First-principles data

[transition-state theory on r²SCAN+rVV10] pristine TiN(100), reaction [C4H9S]* + GaCl3 → Cl* + [C4H9S]GaCl2 at a full inhibitor layer of butanethiol (bound by BuSH → C4H9S* + ½ H2; 5.6 per nm²), less one molecule per cell,, 1.78 nm² periodic slab, gas held at 10 Pa (remark: not checked against measurements; from a constrained structure, not a true saddle; in the adsorbed product the ligand only bridges to the surface; the reference layer relaxed to a lower form; the top may be a constrained point on the way into the layer; with estimated vibrations): log₁₀ of the net reaction rate per surface site (s⁻¹) at 150 °C, side reactions ignored = -2.0, log₁₀ of the net reaction rate per surface site (s⁻¹) at 250 °C, side reactions ignored = -1.7, log₁₀ of the net reaction rate per surface site (s⁻¹) at 350 °C, side reactions ignored = -1.4
[transition-state theory on r²SCAN+rVV10] OH-terminated amorphous HfO2 (6.7 OH nm⁻²), reaction [C6H6N]* + Hf(NO3)4 → NO3* + [C6H6N]Hf(NO3)3 at a full inhibitor layer of aniline (bound by aniline + OH* → C6H6N* + H2O; 4.2 per nm²), 1.19 nm² periodic slab, gas held at 10 Pa (remark: not checked against measurements; from a constrained structure, not a true saddle; one patch of a glass that a learned potential made; the true top may be higher; with estimated vibrations): log10 of the prefactor of the reaction from the adsorbed state in s⁻¹ at 250 °C = 10.1, log k (base 10, k in s⁻¹) for the surface reaction from the adsorbed state at 250 °C = -3.8, log10 of the rate constant of the reverse reaction in s⁻¹ at 250 °C = -5.1, log10 of the reaction probability per surface collision at 250 °C = -17.6
[transition-state theory on r²SCAN+rVV10] OH-terminated amorphous SiO2 (4.1 OH nm⁻²), triisobutylaluminium adsorbed on a full inhibitor layer of (dimethylamino)trimethylsilane (bound by SiMe3(NMe2) + H* → SiC3H9* + C2H7N; 2.8 per nm²), less one molecule per cell,, 1.45 nm² surface unit cell (remark: not checked against measurements; one patch of a glass that a learned potential made; the slab has a lower form; with estimated vibrations): Arrhenius activation energy for molecular desorption (250 °C) = 1.03 eV, log10 of the desorption prefactor of the molecularly adsorbed species in s⁻¹ at 250 °C = 20.9, log10 of the molecular desorption rate constant in s⁻¹ at 150 °C = 8.6, log10 of the molecular desorption rate constant in s⁻¹ at 250 °C = 11.0, log10 of the molecular desorption rate constant in s⁻¹ at 350 °C = 12.6
[transition-state theory on optB88-vdW//r²SCAN+rVV10] clean (110) surface of tungsten, tetrakis(dimethylamido)molybdenum adsorbed on a full inhibitor layer of aniline (bound by aniline → C6H6N* + ½ H2; 2.7 per nm²), 1.48 nm² periodic slab, gas held at 10 Pa (remark: not checked against measurements; with estimated vibrations): log10(equilibrium coverage) of the molecularly adsorbed species at 250 °C, as a fraction of sites and with reactions neglected = -6.0
[transition-state theory on rev-vdW-DF2//r²SCAN+rVV10] clean (0001) surface of ruthenium, reaction [C4H9S]* + TiI4 → I* + [C4H9S]TiI3 at a full inhibitor layer of butanethiol (bound by BuSH → C4H9S* + ½ H2; 5.7 per nm²), less one molecule per cell,, 1.57 nm² periodic slab, gas held at 10 Pa (remark: not checked against measurements; from a constrained structure, not a true saddle; the adsorbed precursor is ionized, so this holds only at about one per cell; the products lie above the transition state; the top may be a constrained point on the way into the layer; with estimated vibrations): Arrhenius activation energy for reaction from the adsorbed state (400 °C) = 1.11 eV, log k (base 10, k in s⁻¹) for the surface reaction from the adsorbed state at 400 °C = 4.4
[transition-state theory on rev-vdW-DF2//r²SCAN+rVV10] clean (100) surface of copper, reaction [C4H9S]* + Ru(EtCp)2 → EtCp* + [C4H9S]Ru(EtCp) (Ru(EtCp)2 = bis(ethylcyclopentadienyl)ruthenium) at a full inhibitor layer of butanethiol (bound by BuSH → C4H9S* + ½ H2; 5.9 per nm²), less one molecule per cell,, 1.01 nm² periodic slab, gas held at 10 Pa (remark: not checked against measurements; a higher saddle may lie on the way; an inhibitor lifts off the surface, over an unknown barrier; crowded by its periodic images; from a constrained structure, not a true saddle; includes a rearrangement of the surface; the reference layer relaxed to a lower form; the separated products may be too high; the top may be a constrained point on the way into the layer; with estimated vibrations): log₁₀ of the net reaction rate per surface site (s⁻¹) at 150 °C, side reactions ignored = -33.6, log₁₀ of the net reaction rate per surface site (s⁻¹) at 250 °C, side reactions ignored = -27.4, log₁₀ of the net reaction rate per surface site (s⁻¹) at 350 °C, side reactions ignored = -23.1